DFT results

1. SiO2(101) (α-cristobalite, 4.9 single silanols/nm²), band of the rock of CH3 bonded to C (mixed with the skeletal bend at O bonded to two Al and C; skeletal bend at Al bonded to C and three O; the 5th highest in wavenumber of 5 such; 3 modes per cell) at the reacting site after the step O-SiMe3* + [AlMe2(OiPr)]2 → O-Al2Me3(OiPr)2* + SiMe4 (earlier: SiMe3(NMe2) binds at O-H and loses NMe2 as HNMe2), cell area 1.6 nm²: r2SCAN+rVV10 (remark: not checked against measurements; the product may have lower forms; less sure, as it couples to atoms that were held) infrared intensity I⊥ (per cell, field perpendicular to the surface plane) 19 km/mol
2. Si(001)-2×1 surface without adsorbates, band of the scissor of GeH2 bonded to two Ge (mixed with the scissor of GeH2 bonded to Ge; one mode per cell) at the reacting site after the step Ge2H6(g) → Ge2H5* + H* (at the two atoms of one dimer (bare Ge and bare Ge)), cell area 2.4 nm²: PBEsol (remark: not checked against measurements; the product may have lower forms) infrared intensity I⊥ (per cell, field perpendicular to the surface plane) 39 km/mol
3. hydroxylated h-La2O3(0001) (10.0 OH nm⁻²), band of the antisymmetric La-O stretch of OH bonded to three La (mixed with the bend of OH bonded to three La; 2 modes per cell) at the reacting site after the step O-H* + MoO2Cl2 → O-MoO2Cl* + HCl, cell area 1.2 nm²: PBEsol (remark: not checked against measurements; one of several forms of this termination; the product may have lower forms; less sure, as it couples to atoms that were held; rough, from few k-points) total in-plane IR intensity per cell (both components added) 420 km/mol
4. clean Mo(110), band of the bend of CH bonded to two C and two Mo (mixed with the C-C stretch of CH bonded to two C and two Mo; C-C stretch of CH bonded to two C and Mo; the 5th highest in wavenumber of 7 such; one mode per cell) at the reacting site before the step C5H5* + H* → CpH (earlier: CpH dissociates at a bond to H), cell area 1.1 nm²: PBEsol (remark: not checked against measurements) infrared intensity I⊥ (per cell, field perpendicular to the surface plane) 3.1 km/mol
5. β-Si3N4(0001) with 6.0 NH2/nm² and 6.0 NH/nm², band of the rock of CH3 bonded to C (the higher in wavenumber of 2 such; 2 modes per cell) at the reacting site after the step Ru(dmbd)(CO)3 → Ru(dmbd)(CO)2* + CO (dmbd = 2,3-dimethylbutadiene), cell area 1.5 nm²: rev-vdW-DF2 (remark: not checked against measurements; the product may have lower forms) infrared intensity I⊥ (per cell, field perpendicular to the surface plane) 3.8 km/mol
6. amorphous InGaZnO4 with a surface OH density of 6.9 nm⁻², band of the O-H stretch of hydrogen-bonded OH bonded to Ga and In (the higher in wavenumber of 2 such; one mode per cell) at the reacting site after the step O-H* + O-WF5* → (O)2WF4* + HF (earlier: WF6 binds at O-H and loses F as HF), cell area 1.2 nm²: PBEsol (remark: not checked against measurements; one small patch, and a learned potential made the glass; the product may have lower forms; rough, from few k-points) total in-plane IR intensity per cell (both components added) 740 km/mol
7. clean Ru(0001), band of the umbrella of CH3 bonded to N (mixed with the antisymmetric deformation of CH3 bonded to N; 2 modes per cell) at the reacting site before the step NMe2* → NMe* + CH3* (earlier: NMe2 is adsorbed alone), cell area 1.0 nm²: r2SCAN+rVV10 (remark: not checked against measurements) infrared intensity I⊥ (per cell, field perpendicular to the surface plane) 3.1 km/mol
8. diamond(111), with one H on each top C atom, band of the umbrella of CH3 bonded to N (mixed with the antisymmetric deformation of CH3 bonded to N; 6 modes per cell) at the reacting site after the step C-H* + Hf(NMe2)4 → C-Hf(NMe2)3* + HNMe2, 0.9 nm² cell: rev-vdW-DF2 (remark: not checked against measurements; the product may have lower forms) infrared intensity I⊥ (per cell, field perpendicular to the surface plane) 0.1 km/mol
9. hydroxyl-bearing (111) face of In2O3 (bixbyite structure) with 3.4 OH per nm² in bridging sites, band of the O-H stretch of hydrogen-bonded OH bonded to three In (one mode per cell) at the reacting site after the step O-H* + HfCl4 → O-HfCl3* + HCl, cell area 1.8 nm²: rev-vdW-DF2 (remark: not checked against measurements; noisy force constants; the product may have lower forms) infrared intensity I⊥ (per cell, field perpendicular to the surface plane) 160 km/mol
10. hydroxylated α-Al2O3(1-102), with 4.1 terminal OH and 4.1 bridging OH per nm², band of the O-H stretch of weakly hydrogen-bonded OH bonded to Al (one mode per cell) at the reacting site after the step O-H* + HfCl4 → O-HfCl3* + HCl, 1.2 nm² cell: PBEsol (remark: not checked against measurements; the product may have lower forms; rough, from few k-points) total in-plane IR intensity per cell (both components added) 160 km/mol
11. Ir(111) with fcc-site O at one-quarter-monolayer coverage in a (2×2) arrangement, band of the bend of CH bonded to two C and Ir (mixed with the C-C stretch of CH bonded to two C and Ir; the 2nd highest in wavenumber of 6 such; one mode per cell) at the reacting site after the step RuCp2 → Ru(C5H5)* + C5H5*, cell area 1.0 nm²: r2SCAN+rVV10 (remark: not checked against measurements; the product may have lower forms) infrared intensity I⊥ (per cell, field perpendicular to the surface plane) 0.1 km/mol
12. OH/H-terminated Ge(100)-(2×1) (one of each per dimer, all OH on the same side of the dimer row), band of the Ge-O stretch of OH bonded to Ge (4 modes per cell) at the reacting site before the step O-H* + SiMe3(NMe2) → O-SiMe3* + HNMe2, cell area 1.3 nm²: PBEsol (remark: not checked against measurements) infrared intensity I⊥ (per cell, field perpendicular to the surface plane) 95 km/mol